First-principles data

BLYP gives SnTi3Se8 in P-4 (remark: doubtful: it relaxed to a cell whose proportions differ from the given one's by over 8%) a m_e* of 1.55 m_e.

r2SCAN gives cubic cesium silver antimony chloride (biaxially strained by -1% in the (110) plane) (remark: doubtful) a m_e* of 0.36 m_e.